Calculated properties

[DFT (PBEsol)] NiAuSn₆Bi₂ (space group C2, no. 5), -1.5% biaxial strain parallel to (010): lattice constant a = 6.388 Å, lattice constant b = 11.92 Å, lattice constant c = 6.369 Å, density = 9.493 g/cm³, mean distance to the nearest neighbour = 2.726 Å, shortest distance from Ni to its first shell of neighbours = 2.650 Å
[DFT (PBEsol)] HfVO₄ (space group P4̄2₁m, no. 113), -2% biaxial strain parallel to (001): lattice constant a = 4.590 Å, lattice constant c = 6.181 Å, density = 7.485 g/cm³, mean distance to the nearest neighbour = 1.933 Å, shortest distance from Hf to its first shell of neighbours = 2.020 Å, longest distance from Hf to its first shell of neighbours = 2.107 Å
[PBE+D3(BJ)] GaAlSeS (space group P3m1, no. 156): lattice constant a = 3.658 Å, lattice constant c = 15.84 Å, density = 3.758 g/cm³, mean distance to the nearest neighbour = 2.395 Å, shortest distance from Se to its first shell of neighbours = 2.433 Å, longest distance from Se to its first shell of neighbours = 2.445 Å
[r2SCAN meta-GGA] PdPt₂Co₃O₆ (space group C2/m, no. 12), P = 8 GPa: lattice constant a = 4.836 Å, lattice constant b = 8.377 Å, lattice constant c = 6.118 Å, density = 10.69 g/cm³, mean distance to the nearest neighbour = 1.905 Å, shortest distance from Co to its first shell of neighbours = 1.878 Å